{"compound": "HfSnO4", "space_group": "Cmmm", "system": "Ta incorporated on the Hf sublattice (TaHf), -0.8% (010) epitaxial strain ({110} in tetragonal indexing), dopant fraction 1/4", "method": "PBE", "remark": "doubtful: it includes the strain energy of another functional's geometry", "substitution energy [eV]": 2.65}